First-principles data

ωB97M-V/SMD//B3LYP-D4 predicts that HF attack on SiH2(OH)-H with Si–H cleavage in water (3 further explicit waters, etchant at 1 mol/L, associative path) (remark: this method missed its lab check; in ωB97M-V/SMD it lies below a neighboring minimum, so is no barrier from that side) has a G(TS1) − ΣG(isolated reactants) at 25 °C (Si–F bond formation and 2 H transfers) of 53.1 kJ mol⁻¹.
HSE06 on r2SCAN+rVV10 geometries gives La-doped polar orthorhombic HfO2 (Pca2₁) with La on 6.25% of cation sites, compensating vacancies on 1.56% of O sites, and the dopants filling adjacent cation planes normal to b in turn (stress-free, Hf30La2O63 cell, uniform polarization reversal with the polar and spacer layers swapping roles) (remark: another path to the same state is lower) a calculated band gap (at the transition state) of 5.0 eV.
rev-vdW-DF2 on r2SCAN+rVV10 geometries predicts that the reaction Ge-O + CH3OH → Ge-OCH3 + H-O of one molecule with one Ge-O bond in GeO2 in the amorphous state (at one 1.74 Å bond picked as typical, with the attacked Ge bonded to 4 O, and the leaving O to 2 Ge at an angle of 126° to the bond) (remark: barely checked against measurements; a learned potential made the glass; probably about 0.2 eV too low, to judge by coupled cluster on molecules; the highest of 2 saddles) has a transition state energy E_TS (referenced to the free gas and pristine glass) of 0.94 eV.
HSE06 + one-dimensional multiphonon theory gives the V(Ge)–V(Ge) complex in zincblende Si0.5Ge0.5 (an ordered alloy, net spin 0 μB at charge 0 and 1 μB at charge -1) (remark: the same atoms are lower as another defect; the spin is unsure; may be a broken-symmetry spin state; from an extrapolated curve; other routes probably dominate; such values missed their lab check badly, and real capture can be far faster) a σ_p (direct multiphonon, 300 K, q = -1) of 3.8e-15 cm², a σ_p (direct multiphonon, 150 K, q = -1) of 6e-16 cm², a σ_p (direct multiphonon, 450 K, q = -1) of 1.1e-14 cm², a direct multiphonon hole capture coefficient at 300 K for the defect in charge state -1 of 6.6e-08 cm³/s and an E_a of the hole-capture cross-section σ_p(T) around 300 K (initial charge state q = -1) of 0.07 eV.
HSE06 ΔSCF on r2SCAN+rVV10 geometries gives a Cl atom (bonded to Al; accepting an H bond from O; one of 3 alike) of intact adsorbed AlCl3 on hydroxylated anatase TiO2 (001) facet with 4.7 singly coordinated OH groups per nm² (coverage 0.78 per nm²) (remark: its lab check passed, but had no case like this; the real surface's full reconstruction is left out) an E_B(Cl 2p3/2) (adsorbate-free surface E_vac = 0, calibrated to one experimental line) of 204.38 eV.
r2SCAN molecular dynamics predicts that one impact of a neutral 25 eV Xe atom on H-passivated 2×1 Si(100) surface with each dimer atom capped by a single H (incident along the normal, on a line that passes 1.92 Å from Si 1.2 Å below the top and 0.14 Å from Si 2.5 Å below the top, slab at 0 K, depths below the host's highest atom, negative above it) (remark: one trajectory, not a mean) has a potential energy gained by the system at time 63.9 fs of 8.19 eV, a potential energy gained by the system at time 68.3 fs of 9.42 eV, a potential energy gained by the system at time 162.4 fs of 17.66 eV, a potential energy gained by the system at time 279 fs of 15.72 eV, a potential energy gained by the system at time 404.4 fs of 15.21 eV and a potential energy gained by the system at time 571.6 fs of 14.30 eV.
r2SCAN+rVV10//rev-vdW-DF2 gives atomic O adsorbed on Si-terminated Mo3Si(110) precovered with 3.0 CO per nm² (1.35 nm² cell) (remark: the same calculation in rev-vdW-DF2 missed its lab check on clean surfaces) a formation energy with H2O(g) and H2(g) as reference states of -0.73 eV and a ΔΔE_ads vs. clean surface (positive = weaker binding) of -0.13 eV.
rev-vdW-DF2//r2SCAN+rVV10 gives the ligand transfer F* + SiCl3(CH3) → Cl* + SiFCl2(CH3), which hands Cl to a top Hf atom (originally bonded to 5 F and 1 O) on a-HfO2 surface, F surface density 6.7 nm⁻² (1.19 nm² cell) (remark: not checked against measurements; one patch of a glass that a learned potential made; the surface is metastable, as it has a lower form) a reactant adsorption energy before reaction (negative means binding) of -0.59 eV, a ΔE_rxn (separated reactants → separated products) of -0.21 eV, an energy of the adsorbed product state with respect to the separated reactants of -0.50 eV and a desorption energy of the product molecule of 0.29 eV.
HISS predicts that Cl interstitial in amorphous In-Zn-O (In:Zn = 2:1) (remark: a learned potential made the glass; not checked against measurements; a lower hop is often missed; one hop doesn't show how mobile it is) has a site-to-site σ of the lowest single-hop barrier, Cl moving in charge state -1 of 0.88 eV.
B3LYP-D4/C-PCM gives the second intermediate in the aqueous cleavage of the Si-Si bond of SiH(OH)-Si on an edge of a ten-atom cage cut from silicon and capped with H, as on a (100) face (a cluster model of silicon) by F⁻ with NH4⁺ (3 further explicit waters, etchant at 1 mol/L, its parts already together, associative path; at this point: with the bond broken and a new group on the center) a Si–Si_LG distance (LG: leaving group) of 4.167 Å, a new Si–F bond length of 1.636 Å and an angle of the new bond relative to the bond to the leaving group of 99 °.
GGA-PBEsol gives GB diffusion of N in the Σ5 (210)[001] symmetric tilt GB of fcc Cu (remark: the same calculation in r2SCAN missed its lab check) an activation energy for diffusion along [001] (including any defect formation energy) of 0.44 eV, an activation energy for diffusion along [1-20] (including any defect formation energy) of 0.67 eV, a change in diffusion activation energy from bulk to boundary (direction of lowest activation energy) of -0.64 eV and a lowest grain-boundary diffusion activation energy relative to bulk, including the segregation energy of -1.39 eV.
r²SCAN gives a hydroxyl's H at interstitial H (charge +1) in In-Ga-Zn oxide (amorphous, 3:1:2 metal atomic ratio) (remark: such values missed their lab check, which had only other elements; a learned potential made the glass; some sites aren't minima in HSE06; some sites include a lasting rearrangement of the glass) an average absolute quadrupolar coupling constant C_Q of H-2, 6 sites with its O bonded to 3 In of 0.250 MHz.
PBEsol ΔSCF on r2SCAN+rVV10 geometries gives a C atom (bonded to H, 2 C and Pt; one of 3 alike) of intact adsorbed Pt(MeCp)Me3 on bare, unpassivated (0001) surface of the α polymorph of Al2O3 (coverage 0.73 per nm²) (remark: not checked against measurements) a core-level C 1s binding-energy shift (relative to C bonded to H, 2 C and Pt in gaseous Pt(MeCp)Me3, a mean over 3 such atoms) of -0.07 eV.
PW6B95-D3(BJ)//ωB97X-D3(BJ) gives the gas-phase ligand exchange ScCl3 + GeH4 → ScHCl2 + GeH3Cl (remark: not checked against measurements) a ΔH of reaction at 298 K of 155.5 kJ mol⁻¹.
rev-vdW-DF2 predicts that the reaction CH3* → CH2* + H* on Ru/Si-terminated CsCl-type RuSi(110) precovered with 8.2 CH3 per nm² (0.97 nm² cell) (remark: not checked against measurements; the surface itself rearranges; the layer rearranges into a higher form than its reference, and a lower one may exist) has a reaction energy with each species adsorbed separately of -0.13 eV.
r²SCAN gives the Be(Si) defect in low quartz (SiO2) (remark: this charge state isn't settled) a displacement of Be from the lattice site in charge state +2 of 0.92 Å.